Within AM05, cubic In3SbS4 (I-43m, #217) is found to have a volume per atom of 27.3 Å³/atom.
HfSnSSe3 (P3m1) was studied in r2SCAN+D3(BJ), where its unit-cell edge length a equals 3.747 Å and its c-axis length equals 12.26 Å.
Within PBEsol+D3(BJ), monoclinic ordered In0.8Ga0.2Sb0.6As0.4 (Cm, #8) is found to have an In4GaSb5–In4GaAs5 mixing energy (Imm2 endmembers as reference) of 8.715 meV per atom.
A sheet of monoclinic ordered MoSe1.5Te0.5 (Cm, #8) (1 layer) was studied in PBE+D3(BJ), where its average distance from each atom to its closest neighbor equals 2.559 Å, its vertical distance between the top and bottom atoms equals 3.558 Å, its unit-cell edge length a equals 3.333 Å and its lattice parameter b equals 5.761 Å.